{"formula": "low-density amorphous InGaZnO4 (5.53 g/cm³)", "case": "O atom (bonded to 2 In and 2 Zn; 3.28 Å from the defect) at an O vacancy holding one H (charge -1; as H on metal; the missing O was bonded to 3 In and 1 Ga; nearest metals Zn at 1.4 Å, In at 1.8 Å, In at 2.3 Å, Ga at 3.0 Å and Ga at 3.5 Å)", "xc": "HSE06 on r2SCAN geometries", "remark": "such values missed their lab check; a learned potential made the glass; metals trap two of the electrons, and in HSE06 such forms are almost never as stable as charge +1; includes a lasting rearrangement of the glass", "quadrupole coupling C_Q of ¹⁷O [MHz]": 2.88}